DFT results

* W4Mn3Fe5 (P-6m2, #187): r²SCAN mass density 12.82 g/cm^3, energy relative to competing phases 140 meV/atom, cohesive energy Ec 5.27 eV per atom, DOS at EF 0.72 per eV per atom
* Ti6SnC3 (P63/mmc, #194): r²SCAN mass density 5.28 g/cm^3, cohesive energy Ec 6.16 eV per atom, DOS at EF 0.56 per eV per atom
* Y3CoNi2Al3 (P-62m): r²SCAN mass density 5.38 g/cm^3, energy relative to competing phases 28 meV/atom, cohesive energy Ec 4.63 eV per atom, DOS at EF 0.78 per eV per atom
* NaTa2Mo2C4F (P4/nmm, #129): r²SCAN mass density 9.64 g/cm^3, energy relative to competing phases 205 meV/atom, cohesive energy Ec 6.68 eV per atom, DOS at EF 0.34 per eV per atom
* SiO2 (P61): r²SCAN mass density 2.01 g/cm^3, energy relative to competing phases 12 meV/atom, cohesive energy Ec 6.46 eV per atom [experimental value: SiO2 (phase not stated): cohesive energy 1864.9 kJ/mol (enthalpy of atomisation at 298 K); SiO2 (γ-tridymite (orthorhombic)): density 2.26 g/cm³ (293 K)]
* TiNi4IrAl2 (I4/mmm, #139): r²SCAN mass density 9.11 g/cm^3, energy relative to competing phases 61 meV/atom, cohesive energy Ec 5.31 eV per atom, DOS at EF 0.39 per eV per atom
* MgZnIn2N2S2 (Pca21, #29): r²SCAN mass density 4.76 g/cm^3, energy relative to competing phases 44 meV/atom, cohesive energy Ec 3.60 eV per atom
* Zr6Al2O (Fm-3m, #225): r²SCAN mass density 5.92 g/cm^3, energy relative to competing phases 73 meV/atom, cohesive energy Ec 5.78 eV per atom, DOS at EF 0.16 per eV per atom